Simulation summary

| Compound | Symmetry | System | Functional | Density of electronic states g(E) within roughly 0.4 eV on either side of the Fermi level [states/eV per atom] |
|---|---|---|---|---|
| NiZn$_2$O$_4$ | Imma | neutral zinc vacancy defect (6-fold site), supercell of 28 atoms | r2SCAN-L | 0.434 |
| Ti$_3$Ir$_3$SiGe$_2$ | P-62m | - | MS-PBEl | 0.652 |
| ScCu$_5$Sn$_2$ | P4/mmm | - | r2SCAN-L | 0.328 |
| MgYCu$_4$ | F-43m | neutral copper-on-yttrium antisite defect, supercell of 24 atoms | DFT (PBEsol) | 0.470 |
| CoTe | P4/nmm | Cl substituting for Te, 1 in 16 | rVV10 | 1.076 |
| Zr$_3$TiSb$_2$As$_2$ | P3m1 | tantalum substituting for zirconium (site 2 of 3), 1 out of 12 | MS-PBEl | 0.342 |
| Mg$_4$Pd$_3$In | P4/mmm | - | DFT (PBEsol) | 0.346 |
| Y$_6$NiSn$_2$ | P-62m | lead substituting for tin, 1 out of 6 | r2SCAN meta-GGA | 1.226 |